Simulation summary

amorphous In-Zn-O with In:Zn = 1:3, O atom (bonded to 1 In and 3 Zn; 3.51 Å from the defect) at interstitial H (charge -1; as H on metal; nearest metals Zn at 1.7 Å, Zn at 1.7 Å, Zn at 2.9 Å, In at 2.9 Å and Zn at 3.1 Å)
functional: r2SCAN
remark: not checked against measurements; a learned potential made the glass; usually not the lowest form at this charge; without the cell's charged background, about 0.2 eV higher per unit of positive charge; with the core hole its sign may differ
initial-state O 1s binding-energy shift (relative to its element's mean in the defect-free film): -0.40 eV
initial-state O 1s binding-energy shift (relative to the same atom without the defect): -0.32 eV

HfO$_{2}$ in the polar orthorhombic Pca2_1 structure with W replacing 12.5% of the cations and 6.25% of the cation sites left empty for charge compensation, stress-free, one quasi-random Hf26W4O64 cell, lowest unconstrained path found for polarization reversal in 32 formula units
functional: r2SCAN
remark: not checked against measurements; the path passes a structure below both polar states; the saddle is unconfirmed
switching barrier: 8.1 meV per formula unit

TiO$_{2}$ (anatase, 8 f.u.) with Ti partially replaced by 4 Sc and 4 Sb, lowest arrangement found, stress-free, space group I-4m2, the ideal anatase cell's axes a ≤ b, single domain at 0 K and fixed strain
functional: r²SCAN+rVV10 with PBEsol's Born charges and ε∞
remark: this method missed its lab check
mean static permittivity: 9.89
static permittivity along a: 10.5
static permittivity along b: 10.5
static permittivity along c: 8.60

an isolated pair of neutral Ca and Au atoms, lowest electronic state found, relative to the separate atoms
functional: scalar-relativistic PBE0
remark: not checked against measurements
interaction energy (0.3 Å apart): 9000.5 eV
interaction energy (0.35 Å apart): 6046.1 eV
interaction energy (0.4 Å apart): 4168.1 eV
interaction energy (0.45 Å apart): 2943.6 eV
interaction energy (0.5 Å apart): 2134.3 eV
interaction energy (0.6 Å apart): 1198.0 eV

(001)-oriented SrRuO$_{3}$/P4mm-PbTiO$_{3}$/SrRuO$_{3}$ heterostructure with SrO-terminated electrodes under short-circuit boundary conditions, 17 cation planes thick, ending in TiO2, cubic perovskite SrRuO3 strained to fit the film, abrupt single-domain model, with Hf in place of all the outermost cations at its top interface, polarized toward the top interface, planes counted from the interface that the polarization points away from
functional: r²SCAN+rVV10
remark: not checked against measurements
density of states at the Fermi level in cation plane 13: 1.5e-05 per eV per cation
density of states at the Fermi level in cation plane 14: 1.1e-05 per eV per cation
density of states at the Fermi level in cation plane 15: 0.00034 per eV per cation
density of states at the Fermi level in cation plane 16: 0.00075 per eV per cation
density of states at the Fermi level in cation plane 17: 0.0085 per eV per cation

α-cristobalite SiO$_{2}$(101) surface with 4.9 single silanol groups per nm², band of the symmetric N-H stretch of NH2 bonded to Hf (one mode per cell) at the reacting site after the step O-HfCl3* + NH3 → O-HfCl2(NH2)* + HCl (earlier: HfCl4 binds at O-H and loses Cl as HCl), 1.6 nm² cell
functional: PBEsol
remark: the product may have lower forms
mean length of the stretching bonds: 1.025 Å

zinc(II) oxide, defect pair of N substituting for O and N substituting for O ($\mathrm{N_{O}}$–$\mathrm{N_{O}}$), in its lowest form at each charge
functional: r2SCAN
remark: not checked against measurements
lowest principal value of the elastic dipole (positive if it expands the crystal) (charge -1, Fermi level at the valence band top): -2.4 eV
middle principal value of the elastic dipole (positive if it expands the crystal) (charge -1, Fermi level at the valence band top): 0.6 eV
highest principal value of the elastic dipole (positive if it expands the crystal) (charge -1, Fermi level at the valence band top): 1.5 eV

gas-phase reaction Sn(SMe)4 → Sn(SMe)3 + SMe
functional: PBE0-D3(BJ)
remark: not checked against measurements
bond dissociation enthalpy at 298 K: 264.7 kJ/mol
reaction entropy at 298 K and 1 bar: 185 J/(mol K)

amorphous In-Ga oxide (In:Ga = 3:1), In atom (bonded to 6 O at 2.10 to 2.30 Å), defect-free, quenched sample 4
functional: LAK on r²SCAN geometries
remark: such values missed their lab check, which had only other elements; a learned potential made the glass; the sign means little, as η is near 1
quadrupole coupling C_Q of ¹¹⁵In: 199 MHz

reaction Ta(N(CH3)2)(NH2)* + H* → Ta(NH2)* + HN(CH3)2* on N-terminated ε-TaN(10-11)
functional: harmonic transition-state theory on optB88-vdW//rev-vdW-DF2
remark: the same calculation in rev-vdW-DF2 missed its lab check on barriers
log10 of the forward rate constant in s⁻¹ (200 °C, per site at unit coverages): -11.4
log10 of the forward rate constant in s⁻¹ (300 °C, per site at unit coverages): -7.1
log10 of the forward rate constant in s⁻¹ (400 °C, per site at unit coverages): -4.0
log10 of the backward rate constant in s⁻¹ (300 °C, per site at unit coverages): 3.2

an extra Ru atom in amorphous HfSiO4, charge +2, Fermi level at mid-gap, mean over cells' lowest sites
functional: HSE06 on r²SCAN geometries
remark: not checked against measurements; a learned potential made the glass
solution energy (against a free Ru atom): -3.07 eV

B1-phase Al$_{0.67}$Sc$_{0.33}$N with Hf occupying 18.8% of the cation sites and 6.25% of the cation sites vacant for charge compensation, stress-free, one quasi-random Al20Sc16Hf9N48 cell
functional: HSE06 on r²SCAN+rVV10 geometries
remark: this method missed its lab check
computed band gap (counting any defect levels): 1.4 eV